MgBa$_2$S$_2$BrCl (space group I4mm, No. 107) / WC (remark: doubtful: it includes the strain energy of another functional's geometry) / mixing energy relative to Ba$_2$MgS$_2$Br$_2$ and Ba$_2$MgS$_2$Cl$_2$ in the I4/mmm structure: 1.620 meV atom⁻¹